{"compound": "GaAl5Sb6", "space_group": "Cm", "method": "GLLB-SC", "direction-averaged hole mass m_h (harmonic mean) [mₑ]": 0.184}